compound; symmetry; theory; average distance from the Se site to the atoms in its nearest-neighbour shell [Å]
InAl₂GaSe₆; Cm; PBE; 2.465
BiSbSe₃; Cc; PBE; 2.862